Computed values

CdHg3Se4 in I-42m | PBEsol | lowest zone-center optical phonon frequency (negative if imaginary) 21.13 cm⁻¹ | mean κ_lat (T = 300 K) 0.940 W/mK | c-axis lattice thermal conductivity at 300 K 0.920 W/mK | κ_l,avg (300 K, no isotope scattering) 0.943 W/mK